compound	system	functional	remark	result
amorphous form of InGaZnO4	O atom (neighbours Ga at 1.86 Å (which has 4 O), Zn at 2.03 Å (5 O), Zn at 2.05 Å (4 O), In at 2.21 Å (5 O); 2.35 Å from the defect) at interstitial H (charge -1; as H on metal; nearest metals Zn at 1.7 Å, In at 1.8 Å, Zn at 2.8 Å, In at 2.8 Å and Ga at 2.9 Å)	LAK on r2SCAN geometries	such values missed their lab check; a learned potential made the glass; usually not the lowest form at this charge; the sign means little, as η is near 1	quadrupole coupling C_Q of ¹⁷O 1.15 MHz; field-gradient asymmetry η 0.83
amorphous In-Ga-Zn-O (In:Ga:Zn = 3:1:2)	O atom (bonded to 1 In, 1 Ga and 1 Zn; 2.86 Å from the defect) at an O vacancy holding one H (charge +1; as H on metal; the missing O was bonded to 1 In, 1 Ga and 2 Zn; nearest metals Zn at 2.0 Å, Zn at 2.0 Å, In at 2.5 Å, Ga at 2.9 Å and Ga at 3.2 Å)	LAK on r2SCAN geometries	such values missed their lab check; a learned potential made the glass	quadrupole coupling C_Q of ¹⁷O 5.02 MHz
amorphous In-Ga-Zn oxide (In:Ga:Zn = 1:2:1)	O atom (bonded to 3 Ga and 1 Zn; 2.78 Å from the defect) at an O vacancy (charge +2; the missing O was bonded to 3 Ga; nearest metals Ga at 2.0 Å, Ga at 2.1 Å, Ga at 2.2 Å, Zn at 2.7 Å and Zn at 3.1 Å)	LAK on r2SCAN geometries	such values missed their lab check; a learned potential made the glass	quadrupole coupling C_Q of ¹⁷O 2.09 MHz
a-GaZnO (Ga:Zn = 1:5)	O atom (bonded to 4 Zn; 3.02 Å from the defect) at interstitial H (charge -1; as H on metal; nearest metals Zn at 1.6 Å, Zn at 1.7 Å, Zn at 2.2 Å, Zn at 2.8 Å and Zn at 3.2 Å)	LAK on r2SCAN geometries	such values missed their lab check; a learned potential made the glass; usually not the lowest form at this charge; includes a lasting rearrangement of the glass	quadrupole coupling C_Q of ¹⁷O 3.68 MHz